Task: estimate the r²SCAN result for orthorhombic Sc₂PtAu in Amm2.
Answer: per-atom electron population of the occupied Sc(3d) states 1.8, occupied Sc 3d band centre relative to EF -2.36 eV, per-atom electron population of the occupied Pt(5d) states 9.1, occupied Pt 5d band centre relative to EF -3.44 eV, per-atom electron population of the occupied Au(5d) states 9.6 and occupied Au 5d band centre relative to EF -5.50 eV

Task: estimate the r²SCAN result for tetragonal Zr₄PdZn in I422.
Answer: average atomic basin volume of zirconium from Bader analysis 19.5 Å^3, average atomic basin volume of palladium from Bader analysis 22.9 Å^3 and average atomic basin volume of zinc from Bader analysis 19.4 Å^3

Task: estimate the r²SCAN+rVV10 result for orthorhombic YAuSnSe₃ in Pnma.
Answer: shortest Au–Se distance 2.45 Å, shortest Sn–Se distance 2.74 Å and shortest Y–Se distance 2.87 Å

Q: What does r²SCAN give for cubic ordered Mg₀.₇₅Zn₀.₂₅O in Pm3̄m?
A: The principal component of the electric field gradient at the magnesium site is -0.079 ×10²¹ V/m², the EFG asymmetry parameter η at the Mg site is 0.00, the Mg quadrupolar coupling constant CQ (absolute value) is 0.382 MHz, the highest Mg NQR frequency is 0.114 MHz and the principal component of the electric field gradient at the zinc site is 0.00 ×10²¹ V/m².

Task: estimate the r²SCAN result for SrCuOSe in P63mc.
Answer: per-atom electron population of the occupied Cu(3d) states 9.5, occupied Cu 3d band centre relative to EF -2.41 eV, per-atom electron population of the occupied O(2p) states 5.3, occupied O 2p band centre relative to EF -2.20 eV, per-atom electron population of the occupied Se(4p) states 5.0 and occupied Se 4p band centre relative to EF -2.77 eV

Q: What does r²SCAN give for rhombohedral K₂Cd(TeO₃)₂ in R3̄m?
A: The energy separation between the two highest valence bands is 0.08 eV.

Task: estimate the r²SCAN result for tetragonal RaMn₂P₂ in I4/mmm.
Answer: principal component of the electric field gradient at the phosphorus site -0.80 ×10²¹ V/m² and EFG asymmetry parameter η at the P site 0.00

Task: estimate the r²SCAN result for NbWPd in P4/nmm.
Answer: principal component of the electric field gradient at the niobium site 1.24 ×10²¹ V/m², EFG asymmetry parameter η at the Nb site 0.00, Nb quadrupolar coupling constant CQ (absolute value) 9.58 MHz, highest Nb NQR frequency 1.60 MHz, principal component of the electric field gradient at the tungsten site -5.70 ×10²¹ V/m² and EFG asymmetry parameter η at the W site 0.00

Task: estimate the r²SCAN result for monoclinic Pt₂AuGe₄ in C2/m.
Answer: Pt 5d partial density of states at the Fermi level per eV per Pt atom 0.17, Au 5d partial density of states at the Fermi level per eV per Au atom 0.12, Ge 4s partial density of states at the Fermi level per eV per Ge atom 0.065 and Ge 4p partial density of states at the Fermi level per eV per Ge atom 0.29

Task: estimate the r²SCAN shifted to the HSE06 gap result for tetragonal K₂PaSbO₆ in P4/mmm.
Answer: static index of refraction (electronic only) 1.94, optical permittivity ε_opt 3.74, refractive index at 589 nm 1.98, Δn (long-wavelength limit) 0.005, birefringence at 589 nm 0.003 and Abbe number (νd) 32

Task: estimate the r²SCAN result for Ni2GeSe4 in Pnma.
Answer: enthalpy of formation -0.33 eV/atom

Task: estimate the r²SCAN+rVV10 result for triclinic C₂₆H₃₆N₂O₄ in P1̄.
Answer: energy above the convex hull 149 meV atom⁻¹, cohesive energy 4.68 eV/atom and density 1.32 g cm⁻³

Task: estimate the r²SCAN result for Li3GaN2 in Ia-3.
Answer: Pugh's ratio B/G 1.12, longitudinal speed of sound 8.12 km s⁻¹, transverse speed of sound 5.19 km s⁻¹, mean sound speed 5.70 km s⁻¹, Debye temperature 813 K and minimal lattice thermal conductivity (k_min) 2.4 W/mK

Q: What does r²SCAN+rVV10 shifted to the HSE06 gap give for triclinic C₁₅H₂₆Br₂N₂Zn in P1?
A: The static index of refraction (electronic only) is 1.67, the optical permittivity ε_opt is 2.79, the refractive index at 589 nm is 1.69, the Δn (long-wavelength limit) is 0.033, the birefringence at 589 nm is 0.036 and the Abbe number (νd) is 54.

Q: What does r²SCAN+U give for orthorhombic Ca₃Mn₂O₇ in Cmcm?
A: The shortest Mn–O distance is 1.87 Å and the shortest Ca–O distance is 2.28 Å.

Task: estimate the r²SCAN result for hexagonal Ce₄CuOS₆ in P6₃mc.
Answer: shortest Cu–S distance 2.20 Å, shortest Ce–O distance 2.37 Å and shortest Ce–S distance 2.79 Å

Q: What does HSE06 give for orthorhombic LaPrI₆ in Amm2 (remark: 4f levels left out)?
A: The calculated lowest direct bandgap is 2.80 eV, the calculated band gap with SOC is 2.35 eV and the calculated lowest direct bandgap including spin-orbit interaction is 2.62 eV.

Q: What does r²SCAN+rVV10 give for monoclinic C₁₄H₈CuN₈ in Cc?
A: The Pugh's ratio B/G is 4.36, the longitudinal speed of sound is 3.46 km s⁻¹, the transverse speed of sound is 1.45 km s⁻¹, the mean sound speed is 1.64 km s⁻¹, the Debye temperature is 221 K and the minimal lattice thermal conductivity (k_min) is 0.73 W/mK.

Task: estimate the r²SCAN result for Ba3Ga2GeSi in Imm2.
Answer: unscreened Drude ħω_p 2.16 eV, smallest principal Drude plasma energy ħω_p 0.72 eV, lowest-energy plasmon 10.61 eV, total solar absorptance of an opaque surface 58 %, visible light transmittance of a 10 nm film 31 % and width of the photon-energy range with hyperbolic dispersion 0.27 eV

Task: estimate the HSE06 result for NiPtIrO6 in P-31c.
Answer: largest sphere-integrated Ni moment magnitude 1.68 Bohr magnetons, largest sphere-integrated Ir moment magnitude 1.08 Bohr magnetons and largest sphere-integrated O moment magnitude 0.17 Bohr magnetons

Q: What does r²SCAN give for rhombohedral Zr₈C₅ in R3̄m (remark: metallic, and in good metals electrons carry most of the heat)?
A: The Pugh's ratio B/G is 1.56, the longitudinal speed of sound is 6.86 km s⁻¹, the transverse speed of sound is 4.03 km s⁻¹, the mean sound speed is 4.46 km s⁻¹, the Debye temperature is 526 K and the minimal lattice thermal conductivity (k_min) is 1.3 W/mK.

Task: estimate the r²SCAN+SOC result for monoclinic ordered LaBr₂.₅Cl₀.₅ in Pm.
Answer: r²SCAN energy gap with spin-orbit interaction 3.48 eV

Q: What does r²SCAN+rVV10 give for monoclinic (ClF₂)(AsF₆) in C2/c?
A: The cell volume per atom is 13.8 Å3/atom.

Task: estimate the r²SCAN+rVV10 result for rhombohedral RbCmPo₂ in R3̄m.
Answer: energy above the convex hull 0.0 meV atom⁻¹, cohesive energy 3.76 eV/atom, density 7.68 g cm⁻³, M_tot 0.00 μB per formula unit and ΔEf with SOC -1.193 eV/atom